{"compound": "Zr2Ti4NbN7", "space_group": "Immm", "system": "Mn substituting for Ti (site 1 of 2), 12.5% Mn", "method": "r2SCAN meta-GGA", "lattice constant a [Å]": 3.092, "b [Å]": 4.386, "lattice constant c [Å]": 21.69, "average nearest-neighbor distance at the 6-coordinate dopant site [Å]": 2.213, "relative change in volume per atom [%]": 0.643}